First-principles data

At the HISS level, α-LiN$_{3}$(010) (film thickness 6.6 Å) shows an IP of 7.25 eV. At the r²SCAN+rVV10 level, Ba$_{2}$PbF$_{6}$(001) (space group Immm) (film thickness 12.8 Å) shows an IP of 5.41 eV. According to r²SCAN+rVV10, PbO$_{2}$(110) (space group C2/m) (film thickness 8.8 Å) has an IP of 7.06 eV. At the HSE06+D3(BJ) level, a two-dimensional structure of Pt$_{2}$SSe$_{3}$ (space group Cm) (1-layer-thick film) (remark: doubtful: this k-mesh is coarse for a metal) shows an IP of 6.36 eV. According to HSE, BaTiSe$_{3}$(11$\bar{2}$0) (space group P3m1) (film thickness 4.5 Å) has an IP of 5.58 eV. At the HSE level, orthorhombic CsMnO$_{4}$(001) (film thickness 7.9 Å) shows an IP of 8.34 eV. According to rMS-RPBEl, a two-dimensional structure of TeAsI (space group P2$_{1}$/m) (thickness of 2 layers) has an IP of 5.32 eV. At the r²SCAN+D4 level, the (010) surface of K2Li3Br5 (space group C2/m) (8.4 Å film) shows an IP of 6.52 eV.